HSE06 hybrid DFT gives a BaY₂NiO₅(100) slab (space group Immm) (slab thickness = 3.7 Å) (remark: not the ground state) an ionization potential of 5.0 eV. SOGGA predicts that a Ti₃Pt₂NiGe₃(112̄0) slab (space group P3m1) (slab thickness = 8.2 Å) has an ionization potential of 4.2 eV. rVV10 predicts that a nanosheet of TaWReS₆ (space group Cm) (layer count 2) (remark: doubtful) has an ionization potential of 5.4 eV. PBEsol+D3 gives a slab cut parallel to the (101̄0) plane of Na₃Ba₃AsSb₂ (film thickness ~7 Å, plane indexed on the ordered lattice) an ionization potential of 2.3 eV. HSE06 hybrid DFT gives the (010) surface of RbNa4I5 (space group C2/m) (4.6 Å film) an ionization potential of 6.3 eV. HSE06 hybrid DFT predicts that the (110) surface of LaNiBi (space group F-43m) (4.7 Å film) has an ionization potential of 3.4 eV. r²SCAN+rVV10 gives a GaAl₃N₂P₂(112̄0) slab (space group P3m1) (slab thickness = 5.2 Å) an ionization potential of 5.6 eV. BEEF-vdW predicts that the (010) surface of Na2HgF4 (space group C2/m) (6.8 Å film) has an ionization potential of 7.0 eV. HISS+SOC predicts that a sheet of Te2O3F2 (space group P-1) (1 layer) has an ionization potential of 8.6 eV. r²SCAN+rVV10 gives a TlNiGaF₆(112̄0) slab (space group P312) (slab thickness = 7.8 Å) an ionization potential of 6.9 eV. HSE06 hybrid DFT predicts that a TlZnCl₃(001) slab (space group C2/m) (slab thickness = 9.7 Å) has an ionization potential of 7.8 eV. HSE06 hybrid DFT predicts that a Ga₃AlN₂As₂(010) slab (space group Cm) (slab thickness = 7.1 Å) has an ionization potential of 5.3 eV. HISS+SOC predicts that a nanosheet of ZrTeS₄ (space group P2/m) (layer count 2) has an ionization potential of 6.5 eV. r2SCAN meta-GGA predicts that a Cs₂SrZn₂S₄(010) slab (space group C2/m) (slab thickness = 8.1 Å) has an ionization potential of 4.3 eV. r2SCAN meta-GGA predicts that a sheet of Bi5SbSe3Te6 (remark: doubtful) has an ionization potential of 5.7 eV. sX-LDA gives a GaAl₂B₂N₅(010) slab (space group Imm2) (slab thickness = 7.1 Å) an ionization potential of 4.8 eV. GGA-PBEsol predicts that an In₄GaP₄As(010) slab (space group Imm2) (slab thickness = 8.2 Å) has an ionization potential of 5.1 eV. HSE12 predicts that an InAl₃Sb₄(010) slab (space group Cm) (slab thickness = 6.6 Å) has an ionization potential of 5.4 eV. GGA-PBEsol predicts that a ScInAl₂N₄(112̄0) slab (space group P3m1) (slab thickness = 8.3 Å) has an ionization potential of 4.8 eV. TM gives a RbSbS₂(001) slab (space group P1̄) (slab thickness = 11.5 Å) an ionization potential of 4.6 eV. MS0 gives an AgCuAl₂Se₄(100) slab (space group I4̄2m) (slab thickness = 8.4 Å) an ionization potential of 5.7 eV. GGA-PBEsol gives a slab cut parallel to the (101) plane of Ra₂TeH₂ (slab thickness of about 8 Å, indexed in the ordered cell, H atoms nearest the surface replaced with F) an ionization potential of 2.7 eV. HISS predicts that a Ta₂TiSiC₄(112̄0) slab (space group P3m1) (slab thickness = 4.9 Å) has an ionization potential of 4.5 eV. r²SCAN+D3(BJ)-ATM predicts that S on the Cl site in a sheet of InAlCl₆ (substituted fraction x = 1/24) has an ionization potential of 7.8 eV.